DFT results

| Crystal | Symmetry | Method | Result |
|---|---|---|---|
| Nb₂NiS₅ | #63 | r²SCAN+rVV10 | interband ε2 (3 eV) 6.5; interband ε2 (5 eV) 10 |
| VCrMnIr | #216 | r2SCAN | interband ε2 (0.5 eV) 40; interband ε2 (0.75 eV) 24; interband ε2 (1 eV) 26; interband ε2 (1.25 eV) 25; interband ε2 (1.5 eV) 23; interband ε2 (2 eV) 33 |
| Y₃RhZn₈ | #160 | r2SCAN | interband ε2 (0.5 eV) 80; interband ε2 (0.75 eV) 52; interband ε2 (1 eV) 45; interband ε2 (1.25 eV) 32; interband ε2 (1.5 eV) 25; interband ε2 (2 eV) 21 |
| Ru₂NbGa | #123 | r2SCAN | interband ε2 (3 eV) 28; interband ε2 (5 eV) 15 |
| Y₄Zn₂In₅ | #10 | r2SCAN | interband ε2 (3 eV) 15; interband ε2 (5 eV) 6.2 |
| CaCo₂Ga | #166 | r2SCAN | interband ε2 (0.5 eV) 2.2; interband ε2 (0.75 eV) 5.2; interband ε2 (1 eV) 11; interband ε2 (1.25 eV) 20; interband ε2 (1.5 eV) 23; interband ε2 (2 eV) 12 |
| Ca4YSe5 | I4/m | r²SCAN+rVV10 | interband ε2 (3 eV) 0.25; interband ε2 (5 eV) 6.8 |
| Zr₅NbRu₆ | #71 | r2SCAN | interband ε2 (3 eV) 22; interband ε2 (5 eV) 15 |
| PdAgAuAl | #99 | r2SCAN | interband ε2 (3 eV) 5.9; interband ε2 (5 eV) 4.3 |
| Nb₂BSb | #194 | r2SCAN | interband ε2 (0.5 eV) 46; interband ε2 (0.75 eV) 37; interband ε2 (1 eV) 34; interband ε2 (1.25 eV) 33; interband ε2 (1.5 eV) 31; interband ε2 (2 eV) 17 |
| Er2Ni2Pb | Cmmm | r2SCAN | interband ε2 (0.5 eV) 55; interband ε2 (0.75 eV) 42; interband ε2 (1 eV) 22; interband ε2 (1.25 eV) 21; interband ε2 (1.5 eV) 21; interband ε2 (2 eV) 15 |
| Nb₂PtSe₂S₄ | #12 | r²SCAN+rVV10 | interband ε2 (3 eV) 9.8; interband ε2 (5 eV) 11 |
| TiCuAuAl | #216 | r2SCAN | interband ε2 (3 eV) 12; interband ε2 (5 eV) 14 |
| TbNi2Si2 | I4/mmm | r2SCAN | interband ε2 (3 eV) 9.8; interband ε2 (5 eV) 7.9 |
| GaW₄S₈ | #216 | r2SCAN | interband ε2 (0.5 eV) 3.2; interband ε2 (0.75 eV) 0.28; interband ε2 (1 eV) 0.04; interband ε2 (1.25 eV) 3.2; interband ε2 (1.5 eV) 0.67; interband ε2 (2 eV) 1.7 |
| LaIn₄SnS₈ | #160 | r²SCAN+rVV10 | interband ε2 (3 eV) 3.4; interband ε2 (5 eV) 8.1 |